crystal; case; method; remark; result
antipolar orthorhombic (Pbca) HfO2 with La on 12.5% of the cation sites and Ta on 12.5% of the cation sites; stress-free, one quasi-random Hf24La4Ta4O64 cell; HSE06 on r2SCAN+rVV10 geometries; not checked against measurements; calculated band gap (counting any defect levels) 4.8 eV
rutile-type TiO2 with 2 Sn substituted for Ti per 8 formula units; single SQS, zero stress, space group P1; HSE06 on r2SCAN+rVV10 geometries; not checked against measurements; calculated band gap 3.5 eV
P42/nmc tetragonal ZrO2, Sr on 3.12% of cation sites, compensating O vacancies on 1.56% of O sites; +1% biaxial strain relative to the polar phase's (111) plane, lowest-energy orientation for this phase, one Zr31SrO63 SQS cell; HSE06 on r2SCAN+rVV10 geometries; not checked against measurements; calculated band gap (counting any defect levels) 5.5 eV
perovskite SrTiO3 with 4 Sr replaced by Ca in a supercell of 8 formula units; (110)-oriented film epitaxially constrained to the SrRuO3 lattice, one special quasirandom structure, space group P1; HSE06 on r2SCAN+rVV10 geometries; "not checked against measurements; functionals give different space groups; for one orientation of the dopants"; calculated band gap 3.6 eV
polar orthorhombic Hf0.5Zr0.5O2 with Ge substituting for 6.25% of the cations; -2% biaxially strained (001) film, disorder represented by a single Hf15Zr15Ge2O64 SQS, concerted polarization flip via Pbcm as the oxygens pass between cations from one side of their plane to the other; HSE06 on r2SCAN+rVV10 geometries; -; calculated band gap (at the transition state) 5.3 eV
rutile TiO2 with 1 Ge for Ti in 8 formula units; (101) film clamped to the lattice of RuO2, space group P-1; PBEsol; not checked against measurements; calculated band gap 1.9 eV
tetragonal (P42/nmc) ZrO2 with Ce on 6.25% of the cation sites; clamped to the polar phase's (001) plane at 0% biaxial strain, in its own lowest orientation, one quasi-random Zr30Ce2O64 cell; HSE06 on r2SCAN+rVV10 geometries; not checked against measurements; calculated band gap (counting any defect levels) 4.3 eV
Sc-substituted wurtzite AlN (41.7% cation-site substitution); σ = 0, Al28Sc20N48 SQS (one configuration), lowest path found for P reversal of 48 f.u., no constraint on the path; HSE06 on r2SCAN+rVV10 geometries; -; calculated band gap (at the transition state) 2.6 eV
wurtzite Al0.67Sc0.33N with Be on 6.25% of the cation sites and compensating vacancies on 2.08% of the N sites; fully relaxed, single Al29Sc16Be3N47 SQS; HSE06 on r2SCAN+rVV10 geometries; this method missed its lab check; calculated band gap (counting any defect levels) 3.2 eV
tetragonal polymorph of Hf0.75Zr0.25O2 (P42/nmc); fully relaxed, single Hf24Zr8O64 SQS; HSE06 on r2SCAN+rVV10 geometries; -; calculated band gap 6.1 eV
Pbcn-phase HfO2 supercell with 3.12 Al and 3.12 Sc substituents per 100 cation sites and 1.56 charge-compensating vacancies per 100 O sites; fully relaxed, single Hf30AlScO63 SQS; PBEsol; not checked against measurements; calculated band gap (counting any defect levels) 4.0 eV
antipolar orthorhombic HfO2 (Pbca) with 6.25 cat.% Gd, 3.12 cat.% Si and charge-compensating oxygen vacancies (1.56% of O sites); fully relaxed, single Hf29Gd2SiO63 SQS; r2SCAN; "not checked against measurements; 4f levels left out"; calculated band gap (counting any defect levels) 4.7 eV